Ca:HfO2 in the antipolar Pbca phase, 6.25 cation% Ca, with compensating V_O on 3.12% of O sites, epitaxially strained to the (111) plane of the polar phase at -2% biaxial strain, in its own lowest-energy orientation, single Hf30Ca2O62 SQS by PBEsol (remark: not checked against measurements) -> minimum pseudocubic lattice parameter 4.975 Å, intermediate pseudo-cubic cell parameter 5.064 Å, largest pseudocubic lattice parameter 5.203 Å
antipolar orthorhombic (Pbca) HfO2 with La on 9.38% of the cation sites and P on 9.38% of the cation sites, stress-free, one quasi-random Hf26La3P3O64 cell by PBEsol (remark: not checked against measurements) -> minimum pseudocubic lattice parameter 5.034 Å, intermediate pseudo-cubic cell parameter 5.068 Å, largest pseudocubic lattice parameter 5.304 Å
non-polar orthorhombic (Pbcn) Hf0.5Zr0.5O2 with Sc on 6.25% of the cation sites and H on 3.12% of the anion sites, stress-free, one quasi-random Hf15Zr15Sc2O62H2 cell by r²SCAN (remark: not checked against measurements) -> minimum pseudocubic lattice parameter 4.949 Å, intermediate pseudo-cubic cell parameter 5.224 Å, largest pseudocubic lattice parameter 5.717 Å